Calculated properties

heazlewoodite-type Ni<sub>3</sub>Se<sub>2</sub> (10-10) surface, film 8.6 angstroms in thickness
functional: HSE06 hybrid DFT
computed VBM–CBM gap: 0.0 eV

SrAgVTe<sub>3</sub> (100) surface (P2<sub>1</sub>/m), film 7.6 angstroms in thickness
functional: r²SCAN+rVV10
computed VBM–CBM gap: 0.0 eV

Mg<sub>2</sub>La<sub>3</sub>In<sub>4</sub> (010) surface (C2/m), film 5.0 angstroms in thickness
functional: r2SCAN meta-GGA
computed VBM–CBM gap: 0.0 eV

Ir<sub>2</sub>Rh (P4/mmm)
functional: HSE06 hybrid DFT
computed VBM–CBM gap: 0.0 eV

Pd<sub>8</sub>ZnIn<sub>2</sub> (110) surface (C2/m), film 7.8 angstroms in thickness
functional: r2SCAN meta-GGA
computed VBM–CBM gap: 0.0 eV

WCr<sub>4</sub> (110) surface (I4/m), film 13.7 angstroms in thickness
functional: HSE06 hybrid DFT
computed VBM–CBM gap: 0.0 eV

Ti<sub>3</sub>Cu<sub>2</sub>Al<sub>4</sub> (110) surface (C2/m), film 11.2 angstroms in thickness
functional: HSE06 hybrid DFT
computed VBM–CBM gap: 0.0 eV

Ag<sub>4</sub>TaVP<sub>2</sub>O<sub>12</sub> (Cm)
functional: HLE16
computed VBM–CBM gap: 1.5 eV